DFT results

Formula	Space group	Case	Method	Remark	Result
diamond cubic Si	-	complex of interstitial Cl and Bi on a lattice site, charge 0, atom: Cl with 1 Si at 2.09 Å and 1 Bi at 2.71 Å, part of the defect	HSE06 ΔSCF on r²SCAN geometries	such values missed their lab check, which had only other elements; one k-point can split like atoms by about 0.3 eV	Cl 2p XPS chemical shift vs. interstitial Cl (q = +1) -1.53 eV
4H-SiC	-	complex of interstitial O and substitutional Cl on the C site, 4H polytype, charge +1, on the C site with 4 Si at 1.89 Å, atom: Cl with 2 Si at 2.04 to 2.10 Å and 1 O at 2.23 Å, part of the defect	r²SCAN ΔSCF	such values missed their lab check, which had only other elements	Cl 2p core-level shift with respect to Cl_C in the +3 charge state -2.60 eV; initial-state term of ΔE_B(Cl 2p) (reference: Cl on the C site, defect charge +3) -2.86 eV; final-state contribution to the Cl 2p core-level shift relative to Cl on the C site in charge state +3 0.26 eV
2H-WSe2	P63/mmc, No. 194	complex of substitutional N on the Se site and substitutional Cl on the Se site, 2H polytype, at the measured lattice, charge 0, atom: Cl with 3 W at 2.54 to 2.55 Å, 1 N at 2.76 Å and 6 Se at 3.27 to 3.28 Å, part of the defect	PBEsol ΔSCF on r²SCAN geometries	such values missed their lab check, which had only other elements	Cl 2p core-level shift with respect to Cl_Se in the +1 charge state -1.05 eV
m-ZrO2	-	complex of the O self-interstitial and substitutional Cl on the O site, charge -1, on the O site with 3 Zr at 2.05 to 2.16 Å, atom: Cl with 4 Zr at 2.47 to 2.84 Å and 10 O at 2.53 to 3.05 Å, part of the defect	HSE06 ΔSCF on r²SCAN geometries	such values missed their lab check, which had only other elements	Cl 2p core-level shift with respect to Cl_O in the +1 charge state -0.66 eV
2H-MoS2	P63/mmc, No. 194	complex of substitutional O on the S site and substitutional Cl on the S site, 2H polytype, at the measured lattice, charge +1, atom: Cl with 3 Mo at 2.48 Å, 1 O at 2.74 Å and 6 S at 3.18 Å, part of the defect	PBEsol ΔSCF on r²SCAN geometries	such values missed their lab check, which had only other elements	Cl 2p core-level shift with respect to Cl_S in the +1 charge state -0.14 eV
alpha-Al2O3	R-3c	C on Al's site next to Cl on O's site, charge +2, atom: Cl with 3 Al at 2.15 to 2.28 Å, 1 C at 2.60 Å and 6 O at 2.62 to 2.72 Å, part of the defect	HSE06 ΔSCF on r²SCAN geometries	such values missed their lab check, which had only other elements	Cl 2p core-level shift with respect to Cl_O in the +1 charge state -0.93 eV
2H-WS2	P63/mmc, No. 194	complex of a vacancy on the S sublattice and substitutional Cl on the S site, 2H polytype, at the measured lattice, charge +1, atom: Cl with 3 W at 2.43 Å, part of the defect	HSE06 ΔSCF on r²SCAN geometries	such values missed their lab check, which had only other elements	Cl 2p core-level shift with respect to Cl_S in the +1 charge state 0.01 eV